DFT results

Task: estimate the r²SCAN with semicore states result for an O atom (bonded to 2 Ga at 1.83 to 1.86 Å) in amorphous gallium-zinc oxide (2:1 Ga:Zn) (defect-free quenched configuration #6) (remark: such values missed their lab check; a learned potential made the glass).
Answer: ¹⁷O quadrupolar coupling constant C_Q -3.79 MHz

Task: estimate the r²SCAN+rVV10 result for HfO₂ in the tetragonal P42/nmc phase with 6.25% silicon and 6.25% titanium substitution on the cation sublattice (0 GPa, Hf₂₈Si₂Ti₂O₆₄ quasirandom supercell, single configuration) (remark: the tetragonal cell is distorted, and is tetragonal only on average; the cell is held, and may deform if free).
Answer: average Born effective charge of Si 3.90 e, average Born effective charge of Hf 5.26 e, average Born effective charge of Ti 5.27 e and average Born effective charge of O -2.59 e